Simulation summary

OsSi7 (space group R-3), (02-21) surface by r²SCAN => surface energy per unit area 1.19 J m-2
CdS2 (space group P63/mmc), (20-21) surface plane by r2SCAN+D4 (remark: perhaps lowered by a distortion) => surface energy per unit area 0.27 J m-2
PbNd2S4 (space group I-42d), (100) surface plane by r²SCAN (remark: may be polar) => surface energy per unit area 0.76 J m-2
K3Zn7TlSn6Sb10 (space group R3c), (11-20) surface plane, alternative termination by r²SCAN (remark: perhaps lowered by a distortion) => surface energy per unit area 0.41 J m-2